Computed values

We ran r2SCAN on r2SCAN+rVV10 geometries on an O atom (in C2H6AlO3; bonded to C and O; accepting an H bond from O) of the adsorbed product of the step O-AlMe2* + O3 → O-AlMe(CH2-OOOH)* (earlier: AlMe3 monomer binds at O-H and loses Me as CH4) on hydroxylated (0001) surface of α-Al2O3 with a bridging OH density of 15.3 nm⁻² (surface coverage 0.73 nm⁻²) (remark: the product may have lower forms) and found that its O Bader charge (ground state) is -0.59 e. When B out-diffusion at the Si-terminated C54-TiSi2(111) surface (axes a < b < c, 1.5 B atoms/nm², from its most stable site up to 2.15 Å deep to that on the surface) is calculated with BEEF-vdW on rescaled rev-vdW-DF2 geometries (remark: not checked against measurements; the clean surface is partly reconstructed), the effective barrier for the overall process, ZPE not included is 0.80 eV. We ran HSE06 on K on the Zr site (K_Zr) in monoclinic ZrO2 and found that its nearest-neighbour K–O distance, charge state +1 is 2.34 Å, its displacement of K from the lattice site in charge state +1 is 0.91 Å, its nearest-neighbour K–O distance, charge state 0 is 2.31 Å, its displacement of K from the lattice site in charge state 0 is 0.23 Å, its nearest-neighbour K–O distance, charge state -1 is 2.33 Å and its displacement of K from the lattice site in charge state -1 is 0.20 Å. When the reaction AsH2C(CH3)3(g) → AsHC(CH3)3* + H* (dissociative adsorption; AsHC(CH3)3 goes to the Ga atom and H to the As atom) at a threefold atom at the trench's edge and the dimer atom that it bears (bare Ga and bare As) on clean β2(2×4)-reconstructed GaAs(001) (2.55 nm² slab cell) is calculated with rev-vdW-DF2//r2SCAN+rVV10 (remark: r2SCAN+rVV10 missed its lab check on barriers), the activation energy from the adsorbed state is 1.02 eV, the relative energy of the transition state (zero = separated reactants) is 0.08 eV and the reverse activation energy is 0.78 eV. We ran LC-ωPBE-D3(BJ)/SMD//B3LYP-D4 on the reaction Si(NH2)2(OSiH3)(NHSiH3) + H2O → SiH3(NH2) + Si(OH)(NH2)2(OSiH3) in aqueous solution (1 M in pure H2O, no dissociation, no explicit solvent waters) (remark: checked against only a few measurements) and found that its ΔG of reaction (25 °C) is -31.8 kJ mol⁻¹. We ran rev-vdW-DF2 on r2SCAN+rVV10 geometries on the reaction Si-N + H2O → Si-OH + H-N of one molecule with one Si-N bond in hydrogenated amorphous silicon carbonitride (SiCN:H) with 21% H (modelled as Si46N32C26H28) (at one 1.81 Å bond picked as typical, with the attacked Si bonded to 3 N and 1 C, and the leaving N to 3 Si at angles of 113° and 121° to the bond) (remark: not checked against measurements; the glass is a bond-switching model; other bonds change too; this glass's gap and easiest reactions may be those of defects) and found that its pre-reaction complex (PRC) formation energy from the free gas molecule and the empty glass host is -0.24 eV. When tetragonal (P42/nmc) Hf0.5Zr0.5O2 with uncompensated O vacancies on 3.12% of the O sites (in-plane cell vectors of the polar phase's (001) plane scaled by 0% biaxial strain, own orientation of lowest energy, one special quasi-random Hf16Zr16O62 cell) is calculated with r2SCAN+rVV10, the Bader charge of Hf (average) is 2.73 e, the Bader charge of Zr (average) is 2.55 e and the Bader charge of O (average) is -1.36 e. When the aqueous half-reaction [Ru(C2H8N2)(H2O)4]³⁺ + e⁻ ⇌ [Ru(C2H8N2)(H2O)4]²⁺ (ligand, in any protonation state: ethylenediamine) is calculated with ωB97M-V/SMD//B3LYP-D4 with 12 explicit outer waters (remark: the method's mean absolute error on like measurements is 0.19 V), the standard potential E° vs. SHE is 0.14 V. When an O atom (bonded to 1 In, 2 Ga and 1 Zn at 1.90 to 2.28 Å) in low-density amorphous InGaZnO4 (5.24 g/cm³) (sample 2, generated by quenching, no defect introduced) is calculated with LAK on r2SCAN geometries (remark: such values missed their lab check; a learned potential made the glass), the nuclear quadrupole coupling constant C_Q of ¹⁷O is 4.25 MHz. We ran r2SCAN + Boltzmann transport with a constant mean free path on CaNiIn2 (Cmcm) (r2SCAN structure, axes a < c < b) (remark: this method missed its lab check; the bands' parts of the mean Hall coefficient nearly cancel, so unequal scattering could change even its sign) and found that its apparent Hall density at T = 295 K based on the magnitude of the average R_H is 11.3 ×10²² cm⁻³ and its 295 K Hall mobility per nm of MFP is 0.376 cm²/(V s). When the etch step (*Si)2(*SiF)Si• + C2F6(g) → (*Si)2(*SiF)SiF + CF3(CF2)(g) (the dangling bond taking F from C2F6) on Si(100)(2×1)-F, one F atop each dimer atom (lateral cell area of 1.18 nm²) is calculated with rev-vdW-DF2//r2SCAN+rVV10 (remark: not checked against measurements), the adsorption energy of the reactant in the initial state, negative when bound is -0.24 eV, the reaction energy from the separated reactants to the separated products is -0.33 eV, the reaction energy with products still adsorbed, relative to the separated reactants is -0.54 eV and the product desorption energy is 0.21 eV. We ran B2GP-PLYP-D3(BJ)//ωB97X-D3(BJ) on CN⁺ formation from gas-phase BrCN (e⁻ + BrCN → CN⁺ + Br + 2e⁻) (parent molecule: cyanogen bromide) (remark: this method's mean absolute error is over its lab check's limit) and found that its thermochemical threshold at 0 K is 17.89 eV. We ran r2SCAN on an O atom (bonded to 1 In, 1 Ga and 2 Zn; 3.45 Å from the defect) at interstitial H (charge -1; as a hydroxyl; nearest metals Zn at 2.4 Å, Zn at 2.6 Å, In at 2.7 Å, In at 2.7 Å and Zn at 2.8 Å) in a-In–Ga–Zn–O with cation ratio In:Ga:Zn = 2:1:3 (remark: not checked against measurements; a learned potential made the glass; it may ionize in a larger cell; metals trap two of the electrons, and in HSE06 such forms are almost never as stable as charge +1; includes a lasting rearrangement of the glass; without the cell's charged background, about 0.2 eV higher per unit of positive charge; with the core hole its sign may differ) and found that its ΔE_B(O 1s, initial state) with respect to the pristine-film O average is -0.05 eV and its defect-induced initial-state shift in the O 1s binding energy of the same atom is 0.03 eV. We ran LDA on polar orthorhombic (Pca21) HfO2 with Sc on 3.12% of the cation sites and F on 1.56% of the anion sites (zero stress, single Hf31ScO63F SQS, homogeneous polarization switching via Pbcm, O ions crossing the cation planes) (remark: not checked against measurements) and found that its ΔE_sw (switching barrier) is 162.2 meV per formula unit, its total energy change on polarization reversal with the dopant configuration frozen is 0.0 meV per formula unit and its ferroelectric polarization P_s along c, half of the total reversal 2P_s is 66.6 μC/cm2. When the polar Pca2₁ phase of Hf0.5Zr0.5O2 with 3.12 cat.% Sr and compensating vacancies on 1.56% of O sites (zero stress, single Zr16Hf15SrO63 SQS, homogeneous polarization switching via Pbcm, O ions crossing the cation planes) is calculated with LDA (remark: the same calculation in r2SCAN+rVV10 missed its lab check; real films switch at far lower fields), the intrinsic coercive field for forward switching, from the steepest slope of the energy path is 17.5 MV/cm and the E_c,int from the path's maximum slope, backward direction is 18.1 MV/cm. When gaseous MgCp(SMe) (name: (cyclopentadienyl)(methanethiolato)magnesium) is calculated with ωB97M-V//ωB97X-D3(BJ), the S 3p character of the vertically ionized orbital is 90 %, the H 1s character of the vertically ionized orbital is 5 %, the C 2p character of the vertically ionized orbital is 4 % and the hole-orbital RMS radius (vertical ionisation) is 1.6 Å.